When an Al atom (bonded to 2 C and Cl, and to F of the surface) of intact adsorbed AlMe2Cl on amorphous SiO2 surface at a coverage of 4.1 F atoms per nm² (surface coverage 0.69 nm⁻²) is calculated with HSE06 ΔSCF on r²SCAN+rVV10 geometries (remark: its lab check passed, but had no case like this; one small patch, and a learned potential made the glass; the surface is metastable, as it has a lower form; its calibration, in a metal, may not carry over; at best metastable, as a reacted form is lower), the Al 2p3/2 binding energy (referenced to the vacuum level of the adsorbate-free surface, calibrated to one measured line) is 79.56 eV.
We ran r²SCAN ΔSCF on r²SCAN+rVV10 geometries on a surface Al atom (bonded to 8 Al, and to O of the adsorbate; 0.3 Å above the adsorbate-free surface's top heavy atom; one of 2 alike) beside the adsorbed product of the step Cu(acac)2 → Cu(acac)* + acac* on bare Al(111) (coverage 0.91 per nm²) (remark: its lab check passed, but had no case like this; the product may have lower forms) and found that its Al 2p3/2 core-level binding energy (CLBE, Fermi-level reference, aligned to one measured peak) is 73.15 eV, its binding energy offset of the aluminum 2p3/2 photoemission peak from the substrate's own peak is 0.50 eV, its Al 2p3/2 core-level shift excluding final-state screening, relative to the same line of the substrate is 0.37 eV and its final-state contribution to the Al 2p3/2 core-level shift relative to the substrate peak is 0.13 eV.
We ran r²SCAN ΔSCF on r²SCAN+rVV10 geometries on a surface Al atom (bonded to 3 N, and to Cl of the adsorbate; level with the adsorbate-free surface's top heavy atom; one of 2 alike) beside the adsorbed product of the step Si2Cl6 → SiCl3* + SiCl3* (SiCl3 = trichlorosilyl) on bare AlN(10-10) (coverage 1.08 per nm²) (remark: its lab check passed, but had no case like this; its calibration, in a metal, may not carry over; the product may have lower forms) and found that its Al 2p3/2 binding energy (referenced to the vacuum level of the adsorbate-free surface, calibrated to one measured line) is 78.00 eV.
When an Al atom (in C4H10AlO; bonded to O and C, and to 3 O of the surface) of the adsorbed product of the step O-H* + AlMe2(OiPr) → O-AlMe(OiPr)* + CH4 on hydroxylated α-Al2O3(0001), with 15.3 bridging OH per nm² (coverage 0.73 per nm²) is calculated with PBEsol ΔSCF on r²SCAN+rVV10 geometries (remark: its lab check passed, but had no case like this; its calibration, in a metal, may not carry over; the product may have lower forms), the Al 2p3/2 binding energy (referenced to the vacuum level of the adsorbate-free surface, calibrated to one measured line) is 77.37 eV.